Compound & Space group & System & Functional & Remark & Result \\
\hline
La/Ta co-substituted Pca2₁ Hf0.5Zr0.5O2 (La on 6.25% of cation sites, Ta on 6.25% of cation sites) & - & zero stress, single Hf14Zr14La2Ta2O64 SQS, lowest-energy unconstrained switching path found, 32 f.u. reversed & DFT (LDA) & not checked against measurements & switching barrier 30.6 meV per formula unit \\
decomposition of adsorbed CH3C(C)C(C)CH3 to adsorbed CH3C(C)CCH3 and adsorbed atomic carbon on the Ru(0001) surface & - & - & harmonic transition-state theory on optB88-vdW//rev-vdW-DF2 & the same calculation in rev-vdW-DF2 missed its lab check on barriers & log10 of the forward rate constant in s⁻¹ (200 °C) -0.4; log10 of the forward rate constant in s⁻¹ (300 °C) 2.0; log10 of the forward rate constant in s⁻¹ (400 °C) 3.7; log10 of the backward rate constant in s⁻¹ (300 °C, per site at unit coverages) 4.7 \\
reaction Ir(acac)2* → Ir(acac)* + acac* on Si-terminated IrSi(011) (axes b < a < c) & - & acac: acetylacetonate & rev-vdW-DF2 & - & Ir-O distance in the transition state (breaking bond) 3.24 Å; magnitude of the transition state's imaginary frequency (rigid slab) 31 cm-1; net Bader charge on the adsorbate in the transition state -2.13 e; zero-point correction to the forward barrier -0.01 eV \\
the aqueous cleavage of the Ge-Ge bond of GeH2(GeH3)-GeH3 (a cluster model of germanium) by HF2⁻ & - & 3 further explicit waters, etchant at 1 mol/L, direct path with no adduct & r2SCAN-D4/SMD//B3LYP-D4 & this method missed its lab check; a lower path may exist; ωB97M-V's barriers for Ge and SiGe are far above those from measured etch rates & Gibbs energy barrier at 25 °C (largest rise from the reactants or any minimum reached first) 145.4 kJ/mol; log10 of the Eyring rate per bond in s⁻¹ (25 °C, 1 mol/L of etchant) -12.7 \\
a-TiO2 slab with 4.1 surface OH per nm² & - & MoO2Cl2 adsorbed on a full inhibitor layer of (dimethylamino)trimethylsilane (bound by SiMe3(NMe2) + H* → SiC3H9* + C2H7N; 3.4 per nm²), less one molecule per cell,, 1.46 nm² surface unit cell & r2SCAN+rVV10 & not checked against measurements; one patch of a glass that a learned potential made & molecular adsorption energy (negative if bound) -0.84 eV \\
Zn on Sn's site in free-standing monolayer SnS (puckered) & - & - & dielectric-dependent range-separated hybrid r2SCAN & an unsure charge correction; such values missed their lab check & transition level above valence band (+2/0) 0.46 eV; transition level below conduction band (+2/0) 2.62 eV; transition level relative to the vacuum level (+2/0) -5.21 eV \\
diamond cubic Si & Fd-3m & nearest-neighbor C_Si–Sb_Si pair, charge 0, spin 1/2, about C3v symmetry, nucleus: Sb with 3 Si at 2.57 to 2.58 Å and 1 C at 2.58 Å, part of the defect, 2.58 Å from the atom with the most spin & DD-PBE0 on HSE06 geometries & - & quadrupole coupling eQVzz/h of ¹²¹Sb -127 MHz; net spin on the atom (in its Voronoi cell) 0.129 electrons \\
amorphous HfO2 with 6.7 OH per nm² & - & tetrakis(ethylmethylamido)hafnium adsorbed on a full inhibitor layer of acetic acid (bound by AcOH + OH* → C2H3O2* + H2O; 6.7 per nm²), less one molecule per cell,, 1.19 nm² cell & optB88-vdW//r2SCAN+rVV10 & not checked against measurements; crowded by its periodic images; one patch of a glass that a learned potential made & molecular adsorption energy (negative if bound) -1.15 eV \\
SiCl4 adsorbed on bare Mo(110) & - & coverage 0.89 per nm², reacted: split into SiCl (on Mo) and 3 × Cl (on Mo), 3 Si-Cl bonds opened & vdW-DF2 & the same calculation in r2SCAN+rVV10 missed its lab check; other products may be lower & reactive adsorption energy from the gas (negative if exothermic) -4.55 eV \\
gas-phase reaction Zr(N(CH3)2)3Cp → Zr(CH3NCH2)(N(CH3)2)Cp + HN(CH3)2 & - & - & r2SCAN-D4//PBE0-D3(BJ) & not checked against measurements & reaction enthalpy at 298 K 204.9 kJ/mol \\
InGaZnO4 (amorphous, quench rate = 270 K/ps) & - & O atom (bonded to 2 In and 2 Zn; 3.03 Å from the defect) at interstitial H (charge -1; as a hydroxyl; nearest metals Ga at 2.5 Å, Ga at 2.6 Å, Zn at 2.6 Å, In at 2.7 Å and Ga at 2.8 Å) & DFT-r2SCAN & such values missed their lab check; a learned potential made the glass; it may ionize in a larger cell; metals trap two of the electrons, and in HSE06 such forms are almost never as stable as charge +1; includes a lasting rearrangement of the glass & quadrupole coupling C_Q of ¹⁷O -2.34 MHz; field-gradient asymmetry η 0.40 \\
amorphous H12Si108 (a-Si:H, 10 at.% H) & - & reaction Si-Si + H2 → Si-H + H-Si of one molecule with one Si-Si bond, one bond picked for low E_TS, r = 2.37 Å, attacked Si coordination: 4 Si, leaving Si coordination: 4 Si at 84°/121°/131° to the bond & rev-vdW-DF2 on r2SCAN+rVV10 geometries & barely checked against measurements; a learned potential made the glass; other bonds change too; some cells of the glass have a lower form; probably about 0.2 eV too low, to judge by coupled cluster on molecules; the highest of 2 saddles; a higher saddle may lie on the way & transition-state energy (relative to the free gas and the empty glass) 1.11 eV \\
β-Si3N4 & P63/m & N_Si defect, charge -3, atom: N with 2 Si at 1.61 Å, 1.9 Å from the defect & PBEsol ΔSCF on r2SCAN geometries & such values missed their lab check & core-level N 1s binding-energy shift (relative to the same site in the perfect crystal) -3.94 eV; core-level N 1s binding-energy shift (relative to the mean over N's sites in the perfect crystal) -3.84 eV \\
gas-phase dissociation In(NEtMe)3⁺ → In(NEtMe)2⁺ + NEtMe & - & - & ωB97M-V//ωB97X-D3(BJ) & not checked against measurements & dissociation energy at 0 K 1.61 eV \\
otherwise bare Si(001)-2×1 surface with a full top layer of Ge atoms & - & neutral In atom on Si's site, surface cell area 2.36 nm² & RPBE//r2SCAN+rVV10 & r2SCAN+rVV10 missed its lab check; includes a rearrangement of the surface; may include the trapping of the dopant's carrier & segregation energy from the ninth atomic layer to the fourth atomic layer (under a dimer row) (negative if favourable) -0.31 eV \\
a-Ta2O5 slab with 4.7 surface OH per nm² & - & inhibitor layer of butylphosphonic acid (bound by BuPO3H2 + OH* → PC4H10O3* + H2O), 1.27 nm² surface unit cell & r2SCAN+rVV10 & this method missed its lab check on layers' densities and losses; one patch of a glass that a learned potential made; sensitive to the site; the slab has a lower form & saturation coverage (until sites run out or further molecules gain over 1.2 eV less than the first) 4.7 molecules per nm² \\
gaseous SeCl3 & - & name: selenium trichloride & ωB97M-V without VV10//ωB97X-D3(BJ) & - & dipole moment 0.98 D \\
polar orthorhombic (Pca21) Hf0.5Zr0.5O2 with Al on 12.5% of the cation sites, Ti on 6.25% of the cation sites and compensating vacancies on 3.12% of the O sites & - & stress-free, one quasi-random Hf13Zr13Al4Ti2O62 cell, uniform polarization reversal through the tetragonal structure & HSE06 on r2SCAN+rVV10 geometries & not checked against measurements; a more distorted form of the stress-free polar phase is lower; the tetragonal structure is distorted; the reversed state isn't stable & barrier to reach the tetragonal phase 20.9 meV per formula unit \\
amorphous In-Ga-Zn oxide (In:Ga:Zn = 1:3:2) & - & Zn atom (bonded to 4 O at 1.92 to 2.07 Å), defect-free, quenched sample 7 & HSE06 on r2SCAN geometries & such values missed their lab check; a learned potential made the glass & quadrupole coupling C_Q of ⁶⁷Zn 23.1 MHz \\
GeSi3 & P-4m2 & Li_Si defect, at the 2g position of the ordered alloy, a site surrounded by 2 Si and 2 Ge atoms at 2.38 Å on average & r2SCAN with HSE06 band edges & a charge may not be stable; this method missed its lab check & lowest stable charge -2 e \\
dissociative electron attachment to gas-phase InCl3(PH3) yielding Cl⁻ and InCl2(PH3) & - & - & CCSD(T)//ωB97X-D3(BJ) & not checked against measurements & thermochemical threshold energy at 0 K 0.42 eV \\
one Cu atom on a free-standing trigonal-prismatic (1H) WSe2 monolayer missing two adjacent Se atoms from its upper face & - & - & HSE06+rVV10 on r2SCAN+rVV10 geometries & not checked against measurements & barrier to pass through the sheet from where it lands (from above) 3.24 eV; barrier to pass through the sheet from where it lands (from below) 1.64 eV \\
amorphous oxide with a metal composition of In:Ga:Zn = 2:1:1 & - & O atom (neighbours Zn at 2.05 Å (which has 4 O), In at 2.15 Å (6 O), In at 2.17 Å (6 O), In at 2.20 Å (3 O); 3.39 Å from the defect) at an O vacancy (charge 0; the missing O was bonded to 1 In and 2 Ga; nearest metals In at 1.5 Å, Ga at 1.7 Å, Ga at 2.8 Å, Zn at 3.2 Å and Zn at 3.3 Å) & HSE06 ΔSCF on r2SCAN geometries & not checked against measurements; a learned potential made the glass & core-level O 1s binding-energy shift (relative to its element's mean in the defect-free film) -0.20 eV \\
complexation reaction [MoO4]²⁻ + C4H6O6 = [MoO2(C4H3O6)(OH)(H2O)]²⁻ in water & - & ligand, in any protonation state: L-tartrate & r2SCAN-D4/SMD//B3LYP-D4 with no outer waters & not checked against measurements, and ωB97M-V/SMD's mean absolute error on binding constants is 8.1 log units & log10 of the equilibrium constant at 25 °C 11.4 \\
a-Al2O3 slab with 7.2 surface OH per nm² & - & MoO2Cl2 adsorbed on a full inhibitor layer of methanesulfonic acid (bound by MeSO3H + OH* → CH3SO3* + H2O; 3.6 per nm²), 1.11 nm² surface unit cell & optB88-vdW//r2SCAN+rVV10 & not checked against measurements; one patch of a glass that a learned potential made; the slab has a lower form & molecular adsorption energy (negative if bound) -0.93 eV \\
tetragonal (P42/nmc) ZrO2 with Gd on 3.12% of the cation sites and Ta on 3.12% of the cation sites & - & stress-free, one quasi-random Zr30GdTaO64 cell & DFT-r2SCAN & not checked against measurements; 4f levels left out & calculated band gap (counting any defect levels) 4.5 eV \\
gas-phase dissociative electron attachment e⁻ + Ru(tBu-dad) → Ru + tBu-dad⁻ & - & tBu-dad: 1,4-di-tert-butyl-1,4-diazabutadiene & B2GP-PLYP-D3(BJ)//ωB97X-D3(BJ) & not checked against measurements; a ground state's spin is unsure; an atom's spin-orbit lowering may be too small & thermochemical threshold energy at 0 K 2.41 eV \\
hydroxylated monoclinic ZrO2(-111), with 4.5 bridging OH per nm² & - & reaction C4H9S* + H2O → BuSH + OH* at a full inhibitor layer of butanethiol (bound by BuSH + OH* → C4H9S* + H2O; 3.0 per nm²), 1.33 nm² cell, gas at 10 Pa & transition-state theory on optB88-vdW//r2SCAN+rVV10 & r2SCAN+rVV10 missed its lab check on layers' densities and losses; the loss may only thin the layer & log10 of the net rate per site in s⁻¹, ignoring competing reactions (150 °C) -1.0; log10 of the net rate per site in s⁻¹, ignoring competing reactions (250 °C) 0.4; log10 of the net rate per site in s⁻¹, ignoring competing reactions (350 °C) 1.3; log10 of the net rate per site in s⁻¹, ignoring competing reactions (450 °C) 1.9 \\
bixbyite In2O3 & Ia-3 & K_i defect, μ_i = μ_i(pure element) for every species & DFT-HSE06 & a lower state may be missing; not checked against measurements & formation energy with Fermi level in mid gap 1.51 eV; most stable charge with Fermi level in mid gap 1 e; formation energy with Fermi level at valence band top (charge +1) 0.21 eV \\
hydroxylated β-Ga2O3(010), with 5.8 terminal OH and 5.8 bridging OH per nm² & - & O atom (in ClMoO2; bonded to Mo, and to Ga of the surface; accepting an H bond from O) of the adsorbed product of the step O-H* + MoO2Cl2 → O-MoO2Cl* + HCl, coverage 0.73 per nm² & PBEsol ΔSCF on r2SCAN+rVV10 geometries & its lab check passed, but had no case like this; the product may have lower forms & core-level O 1s binding energy (from the vacuum level of the adsorbate-free surface, calibrated to one measured line) 536.21 eV; core-level O 1s binding-energy shift (relative to the substrate's own line) 0.44 eV \\
neutral Al atom interacting with a neutral Cu atom in vacuum & - & putative electronic ground state & scalar-relativistic r2SCAN & - & highest occupied orbital energy (0.2 Å apart) -4.65 eV; highest occupied orbital energy (0.25 Å apart) -3.52 eV; highest occupied orbital energy (0.3 Å apart) -3.36 eV; highest occupied orbital energy (0.35 Å apart) -3.43 eV; highest occupied orbital energy (0.4 Å apart) -4.07 eV; highest occupied orbital energy (0.45 Å apart) -5.50 eV \\
BN & F-43m & C_N defect, charge 0, spin 1/2, about C3v symmetry, nucleus: B with 3 N at 1.53 to 1.54 Å and 1 C at 1.74 Å, 1.74 Å from the atom with the most spin & DFT-HSE06 & - & quadrupole coupling eQVzz/h of ¹¹B 1.26 MHz; field-gradient asymmetry η 0.00; net spin on the atom (in its Voronoi cell) 0.162 electrons; net s spin on the atom (in its PAW sphere) 0.011 electrons; net p spin on the atom (in its PAW sphere) 0.114 electrons \\